Co2NiSi6 [P-3m1], (11-20) surface, 7.5 Å film by LDA -> density of states within about 0.2 eV of the Fermi level 0.533 states/eV per atom
TiSnSe4 [C2/m, no. 12] by PBE+D3(BJ) -> density of states within about 0.2 eV of the Fermi level 0.348 states/eV per atom
3R-NbSe2 [R3m, no. 160], 2D sheet, layer count 1 by PBE+D3(BJ) -> density of states within about 0.2 eV of the Fermi level 0.889 states/eV per atom
(0001)-oriented ScHf3 surface [P63/mmc, no. 194], film thickness 10.1 Å by PW91 -> density of states within about 0.2 eV of the Fermi level 1.317 states/eV per atom
LaFe2Ge2 [I4/mmm, no. 139] by optB88-vdW -> density of states within about 0.2 eV of the Fermi level 0.774 states/eV per atom
(010)-oriented Pd7Se2 surface [P21/c, no. 14], film thickness 8.0 Å by LDA -> density of states within about 0.2 eV of the Fermi level 0.682 states/eV per atom
(001)-oriented bcc In surface, film thickness 5.6 Å by PBEsol -> density of states within about 0.2 eV of the Fermi level 0.599 states/eV per atom
TaNbN2, slab model of the (010) surface, approximately 12 Å thick, indexed in the ordered unit cell, with C on the outermost N sites by PBE -> density of states within about 0.2 eV of the Fermi level 0.341 states/eV per atom